DFT results

crystal	symmetry	system	method	remark	result
adsorbate-free α-Al2O3(0001)	-	ordered monolayer of the sulfonic acid C8H18O3S (R-SO3H → RSO3* + H*, R = octyl, H* on a surface anion), 3.41 × 10¹⁴ molecules/cm², 2 per cell	optB88-vdW on rev-vdW-DF2 geometries	this kind of calculation missed its lab check; such changes were mostly too negative	change in work function after coating, taken as the vacuum-level step with band bending neglected -0.03 eV
O-precovered Ru(0001) (θ_O = 0.25 ML, hcp hollows, 2×2) with Cl adsorbed at 11.9 atoms/nm²	-	reaction Cl(g) → Cl(surface), 1.01 nm² surface cell	r²SCAN+rVV10	this method missed its lab check; a rebuilt layer, which a real surface needn't reach	mean energy of reaction for building up this coverage from zero -2.76 eV
Cu2O(100) with bridging OH at an areal density of 5.6/nm², standing in for copper's native oxide	-	butylphosphonic acid adsorbed, A = 1.43 nm², P = 10 Pa	transition-state theory on HSE06-D3(BJ)//r²SCAN+rVV10	not checked against measurements	log10(θ) at adsorption-desorption equilibrium for the intact molecule, 250 °C, reactions ignored -0.8
a-InGaZnO4	-	O atom (bonded to 1 In, 1 Ga and 1 Zn at 1.92 to 2.10 Å), defect-free, melt-quenched sample 8	LAK on r²SCAN geometries	such values missed their lab check; a learned potential made the glass	¹⁷O quadrupolar coupling constant C_Q 3.69 MHz
Cu(100) with 1.0×10¹⁴ F/cm² on its terrace	-	etch step *Cu + *F → CuF(g) (the Cu is an adatom, and takes F from the terrace), 1.01 nm² surface cell	r²SCAN+rVV10	-	r(Cu-F) at the TS, bond formed 2.19 Å; interatomic Cu-F distance in the activated complex (bond cleaved by the reaction) 2.25 Å; lower bound on the imaginary-mode wavenumber of the transition state 120 1/cm
gaseous GeMe3I	-	name: iodotrimethylgermane	binary-encounter-Bethe (BEB) theory on Hartree-Fock orbitals with an ωB97M-V threshold	not checked against measurements	electron collisional ionisation rate coefficient in a Maxwellian plasma with kT_e = 2 eV 8.6e-16 m³/s; electron collisional ionisation rate coefficient in a Maxwellian plasma with kT_e = 3 eV 5.7e-15 m³/s; electron collisional ionisation rate coefficient in a Maxwellian plasma with kT_e = 5 eV 3.2e-14 m³/s; electron collisional ionisation rate coefficient in a Maxwellian plasma with kT_e = 10 eV 1.4e-13 m³/s
an isolated pair of neutral Mo and Bi atoms	-	lowest electronic state found, relative to the separate atoms	scalar-relativistic PBE0	not checked against measurements; lacks spin-orbit coupling, which matters here	interatomic potential at 1.2 Å 133.5 eV; interatomic potential at 1.3 Å 90.28 eV; interatomic potential at 1.4 Å 61.50 eV; interatomic potential at 1.5 Å 41.74 eV; interatomic potential at 1.6 Å 27.84 eV; interatomic potential at 1.8 Å 11.10 eV
gas-phase reaction MoF4 + SiH4 → MoHF3 + SiH3F	-	-	PBE0-D3(BJ)	not checked against measurements	reaction enthalpy change, ΔH_rxn (298 K) -40.0 kJ/mol; reaction entropy at 298 K and 1 bar 12 J/(mol K)
AlAs	F-43m	As on Al's site at the antiphase boundary on (110), after sliding sideways from the ideal structure, charge 0	r²SCAN	-	shortest interatomic distance from As at the site adjacent to the fault plane (closest site) 2.445 Å; nearest-neighbor distance of As far from the fault 2.601 Å; defect relaxation volume away from the fault, in the bulk-like region 9.1 Å³
(10-10) 180° domain wall in R3c LiNbO3	-	X domain wall under a biaxial strain of -3% normal to the polar axis	r²SCAN+rVV10	not checked against measurements	calculated band gap (of a single domain, on the supercell's k-mesh) 4.0 eV; calculated band gap (with the walls, on the supercell's k-mesh) 3.3 eV; valence-band edge shift with respect to the single domain 0.19 eV; conduction band edge energy referenced to the single-domain conduction band edge -0.58 eV
amorphous SiO2 with a methylated surface, used as a model of SiOCH, having 2.8 Si-CH3 and 1.4 OH per square nanometer	-	reaction O-[C3H9Si]* + SiH2I2 → O-SiH2I* + [C3H9Si]I at a full inhibitor layer of (dimethylamino)trimethylsilane (bound by SiMe3(NMe2) + H* → SiC3H9* + C2H7N; 0.7 per nm²), 1.45 nm² supercell	r²SCAN+rVV10	one patch of a glass that a learned potential made; the slab may have a lower form	net Bader charge of the reacting O atom at the TS -1.66 e; net Bader charge of the reacting I atom at the TS -0.48 e
a free-standing (011) film of 8 cation layers cut from polar orthorhombic (Pca21) HfO2	-	polar axis c, with 3 HCl taken up on each face per 37 Å² cell	one-shot HSE06 on r²SCAN+rVV10 orbitals and geometries	not checked against measurements	bulk energy of the parent phase with respect to monoclinic P21/c bulk 71.9 meV per cation
TaC	Fm-3m	Li on Ta's site	r²SCAN	-	QTAIM atomic charge q(Li) 0.88 e; μ(Li) 0.0 μB; defect relaxation volume -1.7 Å³; closest Li-C contact 2.26 Å
sublimation 1/2 Ru2(C5H4Me)2(CO)4(s) → RuC8H7O2(g)	-	P21/c molecular crystal with 2 formula units in the primitive unit cell	r²SCAN+rVV10//rev-vdW-DF2	the same calculation in rev-vdW-DF2 missed its lab check on differences between like compounds	static sublimation energy without vibrational contributions 197.3 kJ/mol; ΔH_sub(298 K) estimated as ΔE_static − 2RT 192.3 kJ/mol
iron (Fe)	Im-3m, cubic	under [111] uniaxial tensile stress	GGA-PBEsol	-	ε_trans along [1-10] at ε_axial = +15% -3.2 %; ε_trans along [1-10] at ε_axial = +17.5% -3.7 %; ε_trans along [1-10] at ε_axial = +20% -4.1 %; ε_trans along [1-10] at ε_axial = +22.5% -4.5 %
polar orthorhombic (Pca21) ZrO2 with Y on 12.5% of the cation sites and F on 6.25% of the anion sites	-	stress-free, one quasi-random Zr28Y4O60F4 cell	GGA-PBEsol	not checked against measurements	unit-cell parameter a 5.282 Å; unit-cell dimension along the b axis 5.090 Å; cell length c 5.125 Å
gaseous ZnH(hmds)⁺	-	doublet, cation of: (bis(trimethylsilyl)amido)hydridozinc	ωB97X-D3(BJ)	-	ZPE correction 6.419 eV
HF-induced splitting of the Si–N bond in a water-solvated silicon nitride cluster (Si(OH)3-NHSiF3)	-	extra explicit waters: 3, etchant: 1 M, mechanism: associative	PBE0-D3(BJ)/SMD//B3LYP-D4	this method missed its lab check; the change with temperature is unreliable; ωB97M-V's Si-N barriers are far below those from measured etch rates	per-bond log10 TST rate (rate in s⁻¹) for 1 M etchant at T = 80 °C 2.5
process SeOBr(g) + e⁻ → SeO(g) + Br⁺(g) + 2e⁻	-	-	ωB97M-V//ωB97X-D3(BJ)	not checked against measurements	reaction threshold energy from thermochemistry at 0 K 13.41 eV
Mo(110), with half a layer of O in threefold hollows (2×1)	-	surface Mo atom (bonded to O and 10 Mo, and to O of the adsorbate; 1.1 Å below the adsorbate-free surface's top heavy atom) beside intact adsorbed SiMe3(OMe), coverage 0.89 per nm²	r²SCAN+rVV10	at best metastable, as a reacted form is lower	d(Mo–O) 2.06 Å; Mo-Mo bond length (min) 2.60 Å; Mo-Mo bond length (max) 3.23 Å; r(Mo_surf–O_ads) 2.47 Å
Be-substituted InP (F-43m, 1.56% Be occupancy on the In site, 3.1×10²⁰ cm⁻³)	-	periodic impurity array (q = 0), undoped r2SCAN+rVV10 latt. params., w/o SOC	TASK on r²SCAN geometries	not checked against measurements	doping-induced valence band edge shift (aligned at the host cores) 0.024 eV; unfolded spectral weight of the valence band maximum 99 %; fraction of the valence band edge state on beryllium 0.2 %; conduction-band shift ΔEc relative to the undoped crystal, aligned at the host cores 0.021 eV; band-unfolding weight of the CBM state 100 %; Be contribution to the conduction band minimum 0.3 %
clean C54-TiSi2(001) surface	-	inhibitor layer of ethanol (bound by EtOH → C2H5O* + H*), 0.6 molecules per nm² in a 1.57 nm² surface cell	r²SCAN+rVV10	the slab has a lower form	vacuum level relative to the Fermi level, E_vac − EF 3.68 eV
a-Si3N4 with 4.3 NH2/nm² and 4.3 NH/nm²	-	reaction N-H* + SiHCl3 → N-SiHCl2* + HCl, 1.16 nm² supercell	ωB97M-V//r²SCAN+rVV10 with a CCSD(T) cluster correction	not checked against measurements; its edge-sharing tetrahedra may be unusually reactive; one patch of a glass that a learned potential made; the adsorbed by-product has given its proton to another atom; the slab has a lower form	reaction energy before product desorption, relative to the separated reactants -0.92 eV; desorption energy of the gaseous by-product 0.69 eV
wurtzite GaN alloyed with Yb at 8.33% of the cation sites	-	fully relaxed, single Ga44Yb4N48 SQS	r²SCAN	not checked against measurements	kt^2 2.9 %
antipolar orthorhombic (Pbca) ZrO2 with Mo on 6.25% of the cation sites and charge-compensating vacancies on 3.12% of the cation sites	-	fully relaxed, single Zr29Mo2O64 SQS	HSE06 on r²SCAN+rVV10 geometries	not checked against measurements	calculated band gap (counting any defect levels) 3.3 eV
anatase TiO2 co-doped with 2 Ga on Ti and 2 Cl on O sites per 8 formula units	-	most stable of the configurations tested, unstressed, P21 space group, axes in the ideal anatase setting with a ≤ b	GGA-PBEsol	the same calculation in PBEsol on the r2SCAN+rVV10 structure missed its lab check; the anatase cell is probably only metastable	electronic contribution to the permittivity along a 5.66; high-frequency relative permittivity ε∞ in the b direction 5.66; high-frequency dielectric constant along c 5.12
carbon substituted for silicon at the (110) twin boundary in MnP-structured NiSi	-	area per solute atom of 0.68 nm²	GGA-PBEsol	not checked against measurements; the fracture surfaces are metastable	solute-induced change in the work of separation per solute atom in the Rice-Wang model, lowest-energy site on either fracture surface (negative = embrittling) -1.22 eV
monoclinic gallium(III) oxide	-	W_Ga, 4i Wyckoff site, 6 O neighbours, mean distance 2.00 Å, chemical potentials set to the elemental phases	HSE	a hybrid suits this metal reservoir poorly; not checked against measurements	formation energy ΔEf with the Fermi level at the center of the bandgap -0.22 eV; favored charge state for the Fermi level at the gap center 2 e; defect formation energy at the valence band maximum (q = +3) -6.33 eV; defect formation energy at the valence band maximum (q = +2) -4.45 eV; defect formation energy at the valence band maximum (q = +1) -1.47 eV; defect formation energy at the valence band maximum (q = 0) 2.57 eV
gas-phase dissociative electron attachment e⁻ + InCl2(SMe) → InCl(SMe) + Cl⁻	-	-	r²SCAN-D4//ωB97X-D3(BJ)	not checked against measurements	reaction threshold energy from thermochemistry at 0 K 0.14 eV
2H-aluminum nitride	-	O_i	DD-RSH-CAM	-	shortest O–N bond length, q = +2 1.24 Å; shortest O–N bond length, q = +1 1.35 Å; shortest O–N bond length, q = 0 1.44 Å; shortest O–Al bond length, q = -2 1.76 Å
amorphous indium gallium zinc oxide with an atomic ratio of In:Ga:Zn = 2:2:1	-	Ga atom (bonded to 4 O; to 5 O without the defect; 2.52 Å from the defect) at interstitial H (charge +1; as a hydroxyl; nearest metals Ga at 2.5 Å, In at 2.7 Å, Ga at 2.8 Å, Zn at 2.8 Å and In at 2.9 Å)	r²SCAN	such values missed their lab check; a learned potential made the glass	⁷¹Ga NMR quadrupolar coupling parameter C_Q 16.1 MHz; quadrupolar asymmetry parameter ηQ 0.85
polar orthorhombic (Pca21) Hf0.5Zr0.5O2 with Mg on 3.12% of the cation sites and compensating vacancies on 1.56% of the O sites	-	(111) film at -2% biaxial strain, one quasi-random Zr16Hf15MgO63 cell, lowest unconstrained path found for polarization reversal in 32 formula units	r²SCAN+rVV10	-	transition-state volume per cation 33.03 Å³; calculated band gap (at the transition state) 4.2 eV